Computed values

PET-OMat-S (machine-learned potential) run on MnAl2Te4 in I-42m, +3.38% shear strain between [001] and [110] finished: max. Γ phonon freq. (computed cell) = 354.6 cm⁻¹, total energy per atom referenced to zero strain = 1.993 meV/atom, shear stress component = 0.587 GPa
r2SCAN+D3(BJ) run on P2Te3 in C2/m finished: max. Γ phonon freq. (computed cell) = 313.0 cm⁻¹
r²SCAN run on SrCa3Cl4Br4 in Cm finished: max. Γ phonon freq. (computed cell) = 227.5 cm⁻¹, E_mix (ref. SrClBr and CaClBr, both P21/m) = 4.055 meV/atom
PET-OMat-S (machine-learned potential) run on Rb2Ga2Br5Cl in P1 finished: max. Γ phonon freq. (computed cell) = 316.6 cm⁻¹, E_mix (ref. RbGaCl3 and RbGaBr3, both C2/m) = -0.181 meV/atom
MACE-MPA-0 (machine-learned potential) run on SrTa2SO5 in Cm finished: max. Γ phonon freq. (computed cell) = 684.9 cm⁻¹
HSE06 run on LuSc3S4F4 in I4mm finished: max. Γ phonon freq. (computed cell) = 430.5 cm⁻¹, E_mix (ref. ScSF and LuSF, both P4/nmm) = 12.05 meV/atom
r2SCAN+D3(BJ) run on Y2H2TeSe3 in Pm finished: max. Γ phonon freq. (computed cell) = 2375 cm⁻¹, E_mix (ref. YHSe2 and YHTe2, both P21/m) = 27.40 meV/atom
r²SCAN run on RbK2Cu3Cl6 (rubidium potassium copper chloride) in C2/m finished: max. Γ phonon freq. (computed cell) = 413.5 cm⁻¹, E_mix (ref. KCuCl2 and RbCuCl2, both R-3m) = 0.460 meV/atom
rVV10 run on InSbTe2Se in P21/m finished: max. Γ phonon freq. (computed cell) = 197.1 cm⁻¹
r2SCAN+D4 run on Zn2AlGa3O8 (zinc aluminum gallium oxide) in R-3m finished: max. Γ phonon freq. (computed cell) = 732.3 cm⁻¹, E_mix (ref. ZnGa2O4 and ZnAl2O4, both Fd-3m) = 5.614 meV/atom
r²SCAN run on Rb2NaInCl4 (rubidium sodium indium chloride) in P2/m finished: max. Γ phonon freq. (computed cell) = 166.5 cm⁻¹
HSE06 run on Cd2HgSeTeS in C2 finished: max. Γ phonon freq. (computed cell) = 262.3 cm⁻¹, E_mix (ref. Cd2HgSeTe2 and Cd2HgSeS2, both Imm2) = 8.725 meV/atom
rVV10 run on SrPb3O4 (strontium lead oxide) in Pm finished: max. Γ phonon freq. (computed cell) = 348.0 cm⁻¹
HISS run on GdGaO3 (gadolinium gallium oxide) in C2/m finished: max. Γ phonon freq. (computed cell) = 750.6 cm⁻¹, largest local magnetic moment (spin contribution) = 6.912 μ_B
MACE-MPA-0 (machine-learned potential) run on LaPbO in P4/nmm finished: max. Γ phonon freq. (computed cell) = 451.3 cm⁻¹
r²SCAN run on BaSb2O6 in C2/m finished: max. Γ phonon freq. (computed cell) = 780.0 cm⁻¹
PET-OMat-S (machine-learned potential) run on Hg-Pd-Cu compound HgPd2Cu3 in P-3m1 finished: max. Γ phonon freq. (computed cell) = 193.5 cm⁻¹
HSE06 run on CdZn2S3 (cadmium zinc sulfide) in Cc finished: max. Γ phonon freq. (computed cell) = 323.0 cm⁻¹
HSE06 run on Cs2Na3LiP2 (cesium sodium lithium phosphide) in Pm finished: max. Γ phonon freq. (computed cell) = 310.3 cm⁻¹
PBEsol run on Hf3ZrSb2 (hafnium zirconium antimonide) in C2/m (remark: doubtful: differences from other cells or methods may come from unequal k-meshes, smearings or other settings) finished: max. Γ phonon freq. (computed cell) = 253.8 cm⁻¹
r²SCAN run on CdGe2ZnO4 in Pm finished: max. Γ phonon freq. (computed cell) = 663.6 cm⁻¹
HSE06 run on CdZn3SeS2Te in Cm finished: max. Γ phonon freq. (computed cell) = 282.8 cm⁻¹, E_mix (ref. CdZn3S3Te and CdZn3Se3Te, both Cm) = 5.477 meV/atom
PET-OMat-S (machine-learned potential) run on Co-Cu-Al compound Co2CuAl2 in Cm finished: max. Γ phonon freq. (computed cell) = 428.7 cm⁻¹
HSE06 run on ZnAsP in C2 finished: max. Γ phonon freq. (computed cell) = 395.0 cm⁻¹
r²SCAN run on Cu2CdSnS2Te2 in C2 finished: max. Γ phonon freq. (computed cell) = 306.4 cm⁻¹
MACE-MPA-0 (machine-learned potential) run on BeS (beryllium sulfide) in P42/mnm finished: max. Γ phonon freq. (computed cell) = 545.3 cm⁻¹
r2SCAN+D3(BJ) run on ZnSe (zinc selenide) in P6222 finished: max. Γ phonon freq. (computed cell) = 236.7 cm⁻¹
LDA run on Sr2CuPdCl8 (strontium copper palladium chloride) in Fmmm (remark: not the ground state; doubtful) finished: max. Γ phonon freq. (computed cell) = 344.3 cm⁻¹
r²SCAN run on Cd2CuInSe4 (cadmium copper indium selenide) in Cm finished: max. Γ phonon freq. (computed cell) = 205.0 cm⁻¹
MACE-MPA-0 (machine-learned potential) run on Ca2PdO4 in Cmmm finished: max. Γ phonon freq. (computed cell) = 484.8 cm⁻¹
PBEsol run on RbNa2H3 (rubidium sodium hydride) in Immm finished: max. Γ phonon freq. (computed cell) = 900.2 cm⁻¹
rev-vdW-DF2 run on KTlPdClBr3 in Pm finished: max. Γ phonon freq. (computed cell) = 289.9 cm⁻¹